Calculated properties

Sc3MgIn (space group Cmcm), (151) surface / r2SCAN+rVV10 / WF 3.89 eV
Pr2Al2Ge(110) slab (space group Immm) / r²SCAN / WF 3.74 eV
Cu13Si2(031) slab (space group P-1) / r²SCAN / WF 4.89 eV
La4Mg(001) slab (space group I4/mmm) / r²SCAN / WF 2.73 eV
V7Ge(210) slab (space group Pm-3) / r²SCAN / WF 4.01 eV
Ti3Ni4Ga2 (space group P-3m1), (10-10) surface, no spin / r²SCAN / WF 4.13 eV
Ho2CdGe2(201) slab (space group P4/mbm) / r²SCAN / WF 3.84 eV
InSn2Bi (space group Pmmn), (101) surface / r2SCAN+rVV10 / WF 3.99 eV
BaPd3Zn2(21-30) slab (space group P6/mmm) / r²SCAN / WF 3.15 eV
Ag2Au5 (space group C2/c), (11-3) surface / r²SCAN / WF 4.84 eV
V11Ge8(001) slab (space group Pnma) / r²SCAN / WF 4.09 eV
Ti4TaMo(10-1) slab (space group C2/m) / r²SCAN / WF 3.44 eV
Zr6Ni2N (space group C2/m), (001) surface, no spin / r²SCAN / WF 3.11 eV
Zr3O(20-21) slab (space group P6_322) / r²SCAN / WF 3.17 eV
L10 FePd(201) slab / r²SCAN / WF 4.33 eV
SnSb3(10-11) slab (space group R-3m) / r2SCAN+rVV10 / WF 4.34 eV
CeTiGe(001) slab (space group P4/nmm) / r²SCAN / WF 2.62 eV
Fe2CrAl(110) slab (space group Fm-3m) / r²SCAN / WF 4.69 eV
Li4Ag4In (space group P-3m1), (11-21) surface / r²SCAN / WF 3.47 eV
Zr5Pb3Te(0001) slab (space group P6_3/mcm) / r²SCAN / WF 3.65 eV
CePd2In6Sn(103) slab (space group I4/mmm) / RPBE / WF 3.35 eV
BaOsGa3(110) slab (space group Pm-3m) / r²SCAN / WF 3.72 eV
Ho5AsS4 (space group Immm), (105) surface / r²SCAN / WF 2.45 eV
NiZnGa(312) slab (space group P4_2/mmc), non-spin-polarized / r²SCAN / WF 4.32 eV
Rh2GaGe2 (space group P-3m1), (0001) surface / r²SCAN / WF 4.74 eV
Nb5Ga4 (space group P63/mcm), (10-11) surface / r²SCAN / WF 4.06 eV
LuOsB2 (space group Pnma), (100) surface / r²SCAN / WF 3.03 eV
Sc4GaTe3(011) slab (space group P2/c) / r²SCAN / WF 3.47 eV
Pd3Zn(112) slab (space group I4/mmm) / r²SCAN / WF 4.92 eV
HfNiAu(210) slab (space group Pnma), non-spin-polarized / r²SCAN / WF 4.34 eV
AuRuTe4 (space group P2/m), (111) surface / r²SCAN / WF 4.98 eV
PbLa5Te4(110) slab (space group I4/m) / r2SCAN+rVV10 / WF 2.63 eV